LDA run on Ga2AgAu2 (No. 164) finished: energy of formation = -0.16 eV per atom
r2SCAN+rVV10 run on SnNiLuLi (No. 216) finished: energy of formation = -0.62 eV per atom